Calculated properties

We ran DFT (r2SCAN) on GaSc4SbO in Cmcm and found that its nearest neighbours (Sc–O) is 2.11 Å, its nearest neighbours (Sc–Ga) is 2.85 Å and its nearest neighbours (Sc–Sb) is 2.92 Å.
When W2ErLiO8 in P2/c is calculated with DFT (r2SCAN), the bulk modulus is 98 GPa.
When CoRbSbF6 in P3 is calculated with r2SCAN+U, the field gradient Vzz (Rb) is -3.11 ×10²¹ V/m², the field gradient's asymmetry (Rb) is 0.00, the quadrupole coupling size (Rb) is 10.0 MHz, the highest NQR line (Rb) is 5.01 MHz, the field gradient Vzz (Co) is 9.18 ×10²¹ V/m² and the field gradient's asymmetry (Co) is 0.00.
We ran DFT (r2SCAN) on Sn3ZnPt4Ba2 in P-4m2 and found that its mean Bader basin volume (Ba) is 25.2 Å³, its mean Bader basin volume (Pt) is 26.8 Å³, its mean Bader basin volume (Zn) is 15.8 Å³ and its mean Bader basin volume (Sn) is 20.8 Å³.
When FeMnY2Cl2 in P3m1 is calculated with r2SCAN+rVV10, the formation energy is -1.18 eV per atom.
When ordered Hf0.5Zr1.5Bi in Cmmm is calculated with DFT (r2SCAN), the electrons per atom (filled shells, Bi 6p) is 3.5 and the band centre from the Fermi level (filled shells, Bi 6p) is -3.61 eV.
We ran r2SCAN shifted to the HSE06 gap on CuPd3F9 in Cc and found that its refractive index at long wavelengths is 2.00, its electronic permittivity is 3.99, its refractive index at 589 nm is 2.26, its birefringence at long wavelengths is 0.155, its birefringence at 589 nm is 0.234 and its onset of direct absorption at 1 per μm is 2.52 eV.
We ran DFT (r2SCAN) on Cu2Pd9Zr in P4/mmm and found that its interband ε2 (0.5 eV) is 126, its interband ε2 (0.75 eV) is 68, its interband ε2 (1 eV) is 45, its interband ε2 (1.25 eV) is 35, its interband ε2 (1.5 eV) is 29 and its interband ε2 (2 eV) is 20.
When Al8Sc3La in P3m1 is calculated with DFT (r2SCAN), the bulk modulus is 84 GPa.
We ran DFT (r2SCAN) on AmBiSr2O6 in P2_1/c and found that its magnetic moment is 0.00 μB per atom.
We ran DFT (r2SCAN) on VNi2Pt in I-4m2 and found that its states at the Fermi level is 0.71 per eV per atom.
When Sr2Pt2Cd in Immm is calculated with DFT (r2SCAN), the plasma frequency is 4.66 eV, the rms Fermi velocity is 6.82 ×10⁵ m/s, the resistivity times mean free path is 16.3 ×10⁻¹⁶ Ω m², the lowest plasma frequency is 3.71 eV, the highest plasma frequency is 5.11 eV and the resistivity times mean free path along best axis is 13.4 ×10⁻¹⁶ Ω m².
When Fr2Hg3Cl8 in Cm is calculated with r2SCAN+rVV10, the nearest neighbours (Hg–Cl) is 2.36 Å and the nearest neighbours (Fr–Cl) is 3.49 Å.
When Zr3V4Fe2 in P-1 is calculated with DFT (r2SCAN), the electrons per atom (filled shells, Zr 4d) is 3.2, the band centre from the Fermi level (filled shells, Zr 4d) is -1.58 eV, the electrons per atom (filled shells, V 3d) is 3.9, the band centre from the Fermi level (filled shells, V 3d) is -1.44 eV, the electrons per atom (filled shells, Fe 3d) is 6.8 and the band centre from the Fermi level (filled shells, Fe 3d) is -2.37 eV.
When Fr3BAs2 in C2/c is calculated with r2SCAN+rVV10, the formation energy is -0.48 eV per atom.
When NiYSi3 in I4mm is calculated with DFT (r2SCAN), the unscreened plasma energy of free electrons is 5.08 eV, the least unscreened plasma energy over polarisations is 3.43 eV, the lowest plasmon is 17.31 eV, the sunlight absorbed by an opaque piece is 39 %, the daylight through a 10 nm film is 17 % and the width of hyperbolic range is 0.00 eV.
We ran r2SCAN+rVV10 on Nb2AuTe4 in C2/m and found that its plasma frequency is 2.81 eV, its rms Fermi velocity is 3.62 ×10⁵ m/s, its resistivity times mean free path is 24.9 ×10⁻¹⁶ Ω m², its lowest plasma frequency is 2.41 eV, its highest plasma frequency is 3.09 eV and its resistivity times mean free path along best axis is 21.0 ×10⁻¹⁶ Ω m².
We ran r2SCAN+rVV10 on GdFrS2 in R-3m and found that its mean Bader basin volume (Fr) is 38.5 Å³, its mean Bader basin volume (Gd) is 17.0 Å³ and its mean Bader basin volume (S) is 32.3 Å³.
When C8H18Cl4N2O4Pt in P21/c is calculated with r2SCAN+rVV10, the field gradient Vzz (N) is -1.74 ×10²¹ V/m², the field gradient's asymmetry (N) is 0.97, the quadrupole coupling size (N) is 0.861 MHz and the highest NQR line (N) is 0.855 MHz.
When Mg4SrGe2 in P4_2/mnm is calculated with DFT (r2SCAN), the states at the Fermi level is 0.33 per eV per atom.
We ran DFT (r2SCAN) on V4WRh in C2/m and found that its plasma frequency is 4.62 eV, its rms Fermi velocity is 4.45 ×10⁵ m/s, its resistivity times mean free path is 11.7 ×10⁻¹⁶ Ω m², its lowest plasma frequency is 4.28 eV, its highest plasma frequency is 4.82 eV and its resistivity times mean free path along best axis is 10.8 ×10⁻¹⁶ Ω m².
We ran DFT (r2SCAN) on Zn3Cu4MgLa2 in P-4m2 and found that its quadrupole coupling size (Mg) is 1.79 MHz and its highest NQR line (Mg) is 0.536 MHz.
When Ca2CoNpO6 in P21/c is calculated with r2SCAN+U, the site moments (Co) is 2.58 μB and the site moments (Np) is 1.17 μB.
We ran DFT (r2SCAN) on Au4La2GeSi3 in P-4m2 and found that its quadrupole coupling size (Ge) is 44.2 MHz and its highest NQR line (Ge) is 7.37 MHz.
We ran DFT (r2SCAN) on RhRu4V5 in P4/mmm and found that its colour CIELAB (L*) is 80, its colour CIELAB (a*) is 4, its colour CIELAB (b*) is -3 and its colour CIELAB (C*) is 5.
We ran DFT (r2SCAN) on Zr6FeBi2 in P-62m (remark: metallic, and in good metals electrons carry most of the heat) and found that its bulk over shear modulus is 2.09, its longitudinal sound speed is 4.49 km/s, its transverse sound speed is 2.43 km/s, its mean sound speed is 2.71 km/s, its Debye temperature is 286 K and its minimum lattice thermal conductivity is 0.66 W/(m K).
We ran r2SCAN+rVV10 on NdCeH2Br4 in P-6m2 and found that its nearest neighbours (Ce–H) is 2.31 Å, its nearest neighbours (Nd–H) is 2.31 Å, its nearest neighbours (Nd–Br) is 3.02 Å and its nearest neighbours (Ce–Br) is 3.03 Å.
We ran r2SCAN + SOC on NbAgO3 in Pbcm and found that its valence spin splitting is 0.00 meV, its valence spin splitting coefficient α is 0.00 eV Å, its conduction spin splitting is 0.00 meV and its conduction spin splitting coefficient α is 0.00 eV Å.
We ran DFT (r2SCAN) on Pd2NbTaB2 in Amm2 and found that its elastic constant (C44) is 166 GPa, its elastic constant (C55) is 154 GPa and its elastic constant (C66) is 204 GPa.
When AgLaCaSe3 in P2_1/m is calculated with DFT (r2SCAN), the r2SCAN gap without the coupling is 1.18 eV.
We ran hybrid DFT (HSE06) on MoGaF6 in R-3 and found that its calculated least direct gap is 4.39 eV.
When Ni2CaSb in R-3m is calculated with DFT (r2SCAN), the absorption of a small sphere in water (400 to 700 nm) is 26 μm²/μm³ and the absorption of a small sphere in water (700 to 1350 nm) is 8.3 μm²/μm³.